First-principles data

| Crystal | Symmetry | Case | Theory | Remark | Result |
|---|---|---|---|---|---|
| titanium aluminide (TiAl) | P4/mmm | V_Ti–H complex, 3 Ti and 2 Al around the H atom, energy to form the vacancy counted, H2 gas as the H source, removed Ti placed in a pure Ti reservoir | r2SCAN+rVV10 on rescaled r2SCAN geometries | not checked against measurements; run without spin, though r2SCAN would give the crystal moments | heat of solution without zero-point correction 1.76 eV; impurity solution energy after r2SCAN zero-point correction 1.79 eV |
| Sn-doped BaTiO3 perovskite (2 Sn replacing Ti per 8 f.u.) | - | one quasi-random cell, stress-free, space group Cm, pseudocubic axes a ≤ b ≤ c, single domain at 0 K and fixed strain | DFT-LDA | the same calculation in r2SCAN+rVV10 missed its lab check; the cell is polar, so this may be a frozen ferroelectric's response | mean zero-frequency dielectric permittivity ε(0) 50.3; εs along a 58.6; b-axis static k value 58.6; εc(0) 33.8 |
| second transition state in the aqueous cleavage of the Si-N bond of Si(OH)3-NHSiH3 (a cluster model of silicon nitride) by HO2⁻ (keeping its O-O bond) | - | 3 further explicit waters, etchant at 1 mol/L, associative path; at this point: H transfer | ωB97M-V/SMD//B3LYP-D4 | - | Si-N WBO (bond to leaving group) 0.49; IAO charge on the central Si atom 1.82 e; leaving-nitrogen IAO charge -1.06 e |
| tantalum monocarbide (TaC) | Fm-3m | nickel diffusion via vacancies, on the C sublattice, in a pair with one C vacancy | r²SCAN | - | Q_Bader(Ni), lowest-energy state -1.28 e; Ni magnetic moment in the lowest-energy configuration 0.0 Bohr magnetons; relaxation volume Ω_rel of the lowest-energy state 6.2 Å^3; shortest Ni–Ta interatomic distance in the most stable configuration 2.37 Å |
| SiO2(101) (α-cristobalite, OSiMe3: 2.4 nm⁻², OH: 2.4 nm⁻²) | - | O atom (in CH2O2; bonded to C, and to Si of the surface; accepting an H bond from O) of reacted HCOOH (turned into C2H5O2 (with CH3 from the slab, on Si)), 0.61 nm⁻² coverage | r2SCAN ΔSCF on r2SCAN+rVV10 geometries | not checked against measurements; one of several forms of this termination; other products may be lower | O 1s binding energy shift relative to O bonded to C in gas-phase HCOOH -1.87 eV; initial-state contribution to the O 1s core-level shift relative to O bonded to C in gas-phase HCOOH -0.20 eV; final-state effect on the O 1s core-electron binding energy shift from O bonded to C in gaseous HCOOH -1.67 eV |
| the gas-phase reaction Rh(MeCp)(chd) → Rh(MeCp) + chd | - | chd: 1,3-cyclohexadiene | r2SCAN-D4//PBE0-D3(BJ) | not checked against measurements | ΔH_rxn at 298 K 354.2 kJ mol⁻¹ |
| one Sc atom on free-standing pristine monolayer 1H-WSe2 | - | - | rev-vdW-DF2 on r2SCAN+rVV10 geometries | the same calculation in r2SCAN+rVV10 missed its lab check | adsorption energy at the most stable site, relative to the isolated atom (positive = bound) 1.49 eV; ETS − E_free atom for penetration through the sheet 0.13 eV |
| β-gallium(III) oxide | C2/m | chlorine-on-oxygen substitution, 4i lattice site, nearest-neighbour shell of 3 Ga atoms, mean separation 1.91 Å | r²SCAN | - | Bader charge of the Cl atom in charge state +1 -0.64 e |
| non-crystalline Ga-Zn oxide of metal composition Ga:Zn = 1:1 | - | O atom (bonded to 1 Ga and 3 Zn; 3.68 Å from the defect) at an O vacancy (charge +2; the missing O was bonded to 1 Ga and 3 Zn; nearest metals Ga at 2.1 Å, Zn at 2.2 Å, Zn at 2.2 Å, Zn at 2.2 Å and Ga at 3.0 Å) | r²SCAN | such values missed their lab check; a learned potential made the glass; includes a lasting rearrangement of the glass | ¹⁷O NMR quadrupolar coupling parameter C_Q 1.72 MHz; electric field gradient asymmetry parameter 0.45 |
| single Hf atom on free-standing monolayer 1H-MoS2 with a V_MoS3 vacancy complex (one Mo and three neighbouring S, cut from the upper face) | - | landing site when arriving from above | r2SCAN+rVV10 | this method missed its lab check | height above the mid-plane of the sheet -0.15 Å |
| amorphous In-Ga-Zn oxide (In:Ga:Zn = 2:1:1) | - | O atom (of those within 4 Å) whose 1s level changes most at an O vacancy (charge +2) | LAK ΔSCF on r2SCAN geometries | not checked against measurements; a learned potential made the glass; without the cell's charged background, about 0.2 eV higher per unit of positive charge; some sites aren't minima in HSE06; some sites include a lasting rearrangement of the glass | O 1s XPS binding-energy shift from the element's average in the defect-free film (mean over the 5 sites with a bonding environment of 1 In, 1 Ga and 1 Zn) 0.33 eV |
| reaction Ta((CH3)3CNH)(NH)* → Ta((CH3)3CN)(NH)* + H* on N-terminated ε-TaN(10-11) | - | - | r2SCAN+rVV10//rev-vdW-DF2 | the same calculation in rev-vdW-DF2 missed its lab check | ETS − EIS, with the adsorbed reactant as initial state 0.82 eV |
| Al(CH3)2F adsorbate on Mo(321) | - | - | detailed balance with unit sticking on rev-vdW-DF2 | this method missed its lab check on binding energies | log₁₀ of the desorption rate coefficient in s⁻¹ at 200 °C -6.4; log₁₀ of the desorption rate coefficient in s⁻¹ at 300 °C -2.0; log₁₀ of the desorption rate coefficient in s⁻¹ at 400 °C 1.0 |
| MoH2Cp2 adsorbed on Si-terminated tetragonal MoSi2(112) precovered with 15.7 Si per nm² | - | A = 1.65 nm² | rev-vdW-DF2 | this method missed its lab check on clean surfaces; the surface itself rearranges; the layer rearranges into a lower form than its reference; an adsorbed state may be short-lived; the search may have missed a lower arrangement of the layer; the layer is metastable | surface binding energy of the adsorbate, Eb (negative if bound) -1.94 eV |
| Ba-doped SrTiO3 perovskite (1 Ba replacing Sr per 8 f.u.) | - | R3m, relaxed at zero stress, pseudocubic axes a ≤ b ≤ c, monodomain, mechanically clamped response at 0 K | r2SCAN+rVV10 with PBEsol's Born charges and ε∞ | this method missed its lab check; functionals disagree over twofold along one direction; functionals disagree on how polar it is; the cell is polar, so this may be a frozen ferroelectric's response; omits the quantum motion that keeps real SrTiO3 non-polar | lowest principal static dielectric constant 181; second-largest eigenvalue of the total (electronic + ionic) dielectric tensor 406; largest principal static dielectric constant 406 |
| Si(110) (rest of the surface covered with H) | - | reaction BH2* + H* → BH* + H2(g) (elimination from an adsorbed fragment; the group's H leaves with the other site's H, and its B atom bonds to that site) at two bonded surface atoms (Si-BH2 and Si-H), simulation cell of area 1.25 nm² | r2SCAN+rVV10 | not checked against measurements | ΔE_rxn (to separated products) 1.89 eV; reaction energy (to the adsorbed products, before desorption) 1.86 eV; energy of desorption of the volatile reaction product 0.03 eV |